Crystal, Space group, System, Method, Remark, Substitution energy E_sub [eV]
stannite Cu2CdSnS4, I-42m, "Mn substituting for Cu, 1 in 8", PET-OMat-S (machine-learned potential), -, -0.05
PdTiSi, Pnma, "Ga_Si defect, 1 in 16", TM, doubtful: it includes the strain energy of another functional's geometry, 0.91
Y5N, R-3m, "C_N defect, 1 in 4", PBEsol, -, 2.50
Hg2Cd3Se5, Cm, "P_Se defect (site 3 of 5), 1 in 15", PET-OMat-S (machine-learned potential), -, 1.53